Calculated properties

At the r²SCAN level, scandium replacing gallium (Sc_{Ga}) in InGaZnO₄ (space group No. 10) (Ga and Zn ordered in rows, charge 0, atom: Ga with 5 O at 1.87 to 2.18 Å, 3.3 Å from the defect) shows a Bader charge of Ga (ground state) of 1.92 e and a change in the Bader charge of Ga (from the perfect crystal) of -0.01 e.
At the PBEsol ΔSCF on r²SCAN geometries level, the titanium-oxygen pair (Ti_{Hf}–Oᵢ) in monoclinic HfO₂ (space group No. 14) (charge -2, on the O site with 3 Hf at 2.04 to 2.14 Å, atom: O with 3 Hf at 2.06 to 2.22 Å and 5 O at 2.36 to 2.60 Å, part of the defect) (remark: such values missed their lab check) shows a core-level O 1s binding-energy shift (relative to the mean over O's sites in the perfect crystal) of -1.33 eV.
At the r²SCAN+rVV10 level, a Si atom (in C3H9Si; bonded to 3 C, and to Si of the surface) of the adsorbed product of the step Si-H* + SiMe3(NMe2) → Si-SiMe3* + HNMe2 on fully H-covered Si(111) (one terminal H per top Si) (adsorption density 0.87 nm⁻²) (remark: the product may have lower forms) shows a bond length Si-C of 1.87 Å, a bond length Si-Si (to the surface) of 2.39 Å and a height above the adsorbate-free surface's top heavy atom of 2.5 Å.
At the r²SCAN level, O impurity on an interstitial site at the 35.4° Σ27 (1 4̄ 1)/(1̄1 4̄ 5) asymmetric boundary in bcc Mo (site at rank 3 of 87 in descending stability according to a machine-learned interatomic potential, solute atoms per area 0.79 nm⁻²) shows a shortest O-Mo distance of 2.01 Å, a Bader charge of the O solute of -1.22 e and a Voronoi volume of the O solute of 12.2 Å³.
At the r²SCAN level, a freestanding 1.04 nm thick membrane with (100) surface orientation, made of RuAl (space group No. 221) (7 atomic layers, symmetric Al termination) shows a density of states at the Fermi level of 0.386 states/(eV atom).
At the scalar-relativistic CCSD(T) level, the isolated neutral Y–Pd diatomic system (energies in the center-of-mass system, classical scattering by the repulsive branch of the lowest state identified) (remark: not checked against measurements) shows a momentum-transfer cross section (at 100 eV) of 4.59 Å², a momentum-transfer cross section (at 300 eV) of 3.03 Å², a momentum-transfer cross section (at 1000 eV) of 1.76 Å² and a momentum-transfer cross section (at 3000 eV) of 0.929 Å².
According to PBE0-D3(BJ), gaseous Hdmap (Hdmap: 1-dimethylamino-2-propanol) has a dipole moment of 2.49 D, a HOMO energy of -6.66 eV, a calculated HOMO-LUMO gap of 6.43 eV, a zero-point energy of 479.6 kJ/mol and a standard entropy at 298 K of 378 J/(mol K).
According to optB88-vdW//rev-vdW-DF2, H adatom on the Ir(111) surface with an initial F areal density of 13.6 nm⁻² (supercell area of 1.03 nm²) (remark: the same calculation in rev-vdW-DF2 missed its lab check on clean surfaces) has a formation energy (against H2(g)) of -0.41 eV and a change in adsorption energy from the clean surface (positive if weaker) of 0.06 eV.
At the r²SCAN on HSE06 geometries level, the gallium-nitrogen pair (Ga_{Si}–N_{O}) in alpha-quartz SiO₂ (charge +1, spin 1/2, about C1 symmetry, nucleus: Si with 3 O at 1.59 to 1.63 Å and 1 N at 1.82 Å, 1.82 Å from the atom with the most spin) shows a net spin on the atom (in its Voronoi cell) of 0.005 electrons.
According to r²SCAN+rVV10, RuO4 adsorbed on a full inhibitor layer of ethanol (bound by EtOH → C2H5O* + ½ H2; 4.7 per nm²) on bare Cu(111) slab (surface cell area 1.48 nm²) (remark: not checked against measurements; the inhibitors move aside, over an unknown barrier) has a molecular adsorption energy (negative if bound) of -3.35 eV.
According to r²SCAN+rVV10, a 3-layer stack of GaS in AbbA BccB CbbC stacking (bottom-up stacking notation, uppercase anions) (remark: not checked against measurements) has a valence band maximum relative to the vacuum above (at 0.10 of the way from Γ to K) of -6.051 eV, a share of the valence band maximum on layer 1 from the bottom of 25 %, a share of the valence band maximum on layer 2 from the bottom of 52 %, a share of the valence band maximum on layer 3 from the bottom of 24 %, a conduction band minimum relative to the vacuum above (at M) of -3.877 eV and a share of the conduction band minimum on layer 1 from the bottom of 16 %.
At the RPBE level, CuBe₂ (space group No. 227) (remark: not checked against measurements) shows a product ρλ of resistivity and mean free path (constant mean free path) of 13.4 ×10⁻¹⁶ Ω m².
At the r²SCAN level, O on N's site next to O on N's site in Si2N2O (space group Cmc21) (charge -2) (remark: the vacancy's electrons may be shared out unevenly) shows a Bader charge of Si (one atom 2.5 Å from the defect's centre) of 1.92 e, a Bader charge of N (one atom 2.6 Å from the defect's centre) of -2.31 e, a Bader charge of O (one atom 2.7 Å from the defect's centre) of -1.63 e, a Bader charge of Si (one atom 2.9 Å from the defect's centre) of 2.51 e, a Bader charge of Si (one atom 3.0 Å from the defect's centre) of 3.14 e and a Bader charge of N (one atom 3.4 Å from the defect's centre) of -2.27 e.
According to transition-state theory on r²SCAN+rVV10, the reaction RuCpEt(CO)2 → Ru(C5H5)Et(CO)* + CO* (RuCpEt(CO)2 = dicarbonyl(cyclopentadienyl)(ethyl)ruthenium) at a full inhibitor layer of aniline (bound by aniline → C6H6N* + ½ H2; 1.9 per nm²), less one molecule per cell, on bare Ru(0001) slab (in-plane cell area 1.57 nm², pressure of the gas 10 Pa) (remark: not checked against measurements; with estimated vibrations) has a log10 of the prefactor of the reaction from the adsorbed state in s⁻¹ (250 °C) of 13.1 and a log10 of the rate constant of the reaction from the adsorbed state in s⁻¹ (250 °C) of 11.0.
According to HSE06, interstitial O atom in the vicinity of the a-SiO₂/a-InGaZnO₄ interface (layer: amorphous InGaZnO₄, distance from interface 2: 3.0 Å, bonded atoms: 1 In + 1 O (charge +1), 3 In (charge -2)) (remark: one site in one model; a metastable level; not converged with the cell's size; its depth differs with its charge; this method missed its lab check; includes rebonding) has a vertical level above valence band of amorphous InGaZnO4 (charge -1 to -2) of 3.86 eV, a relaxation energy after the vertical transition (charge -1 to -2) of 2.35 eV, a vertical level above valence band of amorphous InGaZnO4 (charge -2 to -1) of 0.13 eV, a relaxation energy after the vertical transition (charge -2 to -1) of 1.38 eV and a mass-weighted displacement ΔQ between the charge states (-1/-2) of 17.5 amu^½ Å.
At the transition-state theory with Eckart tunneling on PBE0-D3(BJ)//ωB97X-D3(BJ) level, the homogeneous gas reaction MoO₂Cl₂ + HCHO → Mo(HCOO)(OH)Cl₂ (addition route) (remark: not checked against measurements; needs a change of spin, so may be far slower; may be far slower at low pressure) shows a log10 of the rate constant in cm³ molecule⁻¹ s⁻¹ (100 °C, singlet path, high-pressure limit) of -39.6, a log10 of the rate constant in cm³ molecule⁻¹ s⁻¹ (200 °C, singlet path, high-pressure limit) of -34.9, a log10 of the rate constant in cm³ molecule⁻¹ s⁻¹ (300 °C, singlet path, high-pressure limit) of -31.6 and a log10 of the rate constant in cm³ molecule⁻¹ s⁻¹ (400 °C, singlet path, high-pressure limit) of -29.2.